First-principles data

r²SCAN gives SrNp2N4 [I41/amd] a net spin moment of 0.57 Bohr magnetons per atom.
r²SCAN gives tetragonal Hf3Mn2Au [P4/mmm, tetragonal] a net spin moment of 0.00 Bohr magnetons per atom.
r²SCAN predicts that monoclinic RuO2 [C2/m, monoclinic] has a net spin moment of 0.00 Bohr magnetons per atom.
r2SCAN+rVV10 gives orthorhombic La3SbAs [Pnma, orthorhombic] a net spin moment of 0.00 Bohr magnetons per atom.